Computed values

cubic BaTiO$_{3}$ (Pm-3m), +1.5% uniaxial strain along [110], other dimensions held; DFT (PBEsol); mean nearest-neighbor separation: 2.162 Å; shortest center-to-vertex distance in the O coordination polyhedron: 1.991 Å; longest O–neighbour distance in the first coordination sphere: 2.006 Å
Ag$_{3}$Fe (Fm-3m); MACE-MPA-0 (machine-learned potential) (remark: without LO-TO splitting); maximum zone-center phonon frequency (no LO-TO splitting): 160 1/cm
MgZn$_{2}$O$_{3}$ (Imm2), -1.2% uniaxial strain along [001]; DFT (PBEsol); frequency of the lowest Γ-point optical mode (negative values denote imaginary frequencies): 120.9 1/cm; mean electronic dielectric constant ε$_{∞}$: 4.160; directionally averaged long-wavelength refractive index: 2.039
TlInAs$_{2}$ (P4/mmm); r2SCAN meta-GGA; density of electronic states g(E) within roughly 0.2 eV on either side of the Fermi level: 0.383 states/eV per atom; Fermi-surface average of v$_{F}$: 8.093 10⁵ m/s
SnGe (R-3m), +2.25% uniaxial strain along [11-20], other dimensions held; PET-MAD-S 1.6 (machine-learned potential); strain-induced change in total energy: 4.066 meV per atom; uniaxial stress σ (positive in tension): 1.984 GPa
Bi$_{4}$Se$_{3}$Te$_{3}$ (P2/m); rev-vdW-DF2; cell volume per atom: 32.9 A^3/atom
GeS, isolated sheet, +1.5% uniaxial strain along a shortest lattice vector, other dimensions held; revPBE+SOC; ionization energy: 5.06 eV
Ni$_{3}$Al$_{4}$ (C2/m), -0.5% uniaxial strain along [010]; DFT-LDA; density of electronic states g(E) within roughly 0.2 eV on either side of the Fermi level: 0.481 states/eV per atom; strain-induced change in total energy: 0.133 meV per atom; uniaxial stress σ (positive in tension): -0.508 GPa